Calculated properties

tetragonal SrCuAsF (#129) | vdW-DF2 | bulk modulus B 52 GPa
orthorhombic YbWO4 (#65) | DFT-PBEsol | bulk modulus B 168 GPa